[HSE06 (relaxed in HSE06)] one H captured at an O vacancy in the amorphous phase of In2O3 (cells of 150 atoms), mean over sites (remark: a learned potential made the glass; not checked against measurements; leaves out levels buried in the valence band, so may be too shallow; some of its traps are shallow in r2SCAN, and may ionise in a larger cell): filled Kohn-Sham defect level relative to the conduction band minimum (charge -1) = -0.48 eV
[HISS] H at an interstitial site in amorphous Al-Sn-Zn oxide (Al:Sn:Zn = 1:2:4 at. ratio), mean over sites (remark: a learned potential made the glass; not checked against measurements; leaves out levels buried in the valence band, so may be too shallow; some of its traps are shallow in r2SCAN, and may ionise in a larger cell): filled Kohn-Sham defect level relative to the conduction band minimum (charge -1, as a hydroxyl beside two trapped electrons) = -1.90 eV